Calculated properties

[DD-PBE0 on HSE06 geometries] 4H-silicon carbide, native carbon interstitial complexed with silicon-site vanadium, 4H polytype, charge +1, spin 1, on the quasi-cubic site of Si, about C3v symmetry, nucleus: C with 1 C at 1.32 Å and 3 Si at 1.92 Å, 3.07 Å from the atom with the most spin (remark: the ground state is unsure): carbon-13 contact hyperfine coupling = -4.23 MHz, ¹³C anisotropic hyperfine parameter b (A∥ = a + 2b) = -1.96 MHz, atomic spin population (Voronoi partitioning) = 0.097 electrons
[DFT-HSE06] cubic diamond (carbon), beryllium-vacancy complex (VC–BeC), charge -2, spin 1, about C3v symmetry, nucleus: C with 4 C at 1.54 Å, 2.46 Å from the atom with the most spin, mean of 6 alike: carbon-13 contact hyperfine coupling = 12.3 MHz, ¹³C anisotropic hyperfine parameter b (A∥ = a + 2b) = 1.81 MHz, atomic spin population (Voronoi partitioning) = 0.027 electrons, site-projected net spin of s character (PAW sphere) = 0.004 electrons, p-projected spin magnetization within the atom's PAW sphere = 0.017 electrons